First-principles data

r2SCAN predicts that a regular Ge-Ge bond near the interface of GeO2 on Ge(001) (1.1 Å into the Ge from interface 1, total charge 0, reaction: Ge-Ge + HCl → Ge-Cl + H-Ge) (remark: one path at one site in one model; may include a change elsewhere in the stack; an end point may not be fully relaxed; the path dips below its end; only H's modes are counted; not checked against measurements) has a zero-point vibrational energy (ZPVE) correction to the forward barrier height, with H of -0.097 eV, a ZPE correction to the forward barrier (D) of -0.068 eV, a ZPE correction to the reverse activation energy (H) of -0.081 eV, a ZPE correction to the reverse activation energy (D) of -0.057 eV, a ZPE correction to ΔE_rxn with ordinary hydrogen (protium) of -0.016 eV and a ZPE correction to ΔE_rxn with D in place of H of -0.011 eV.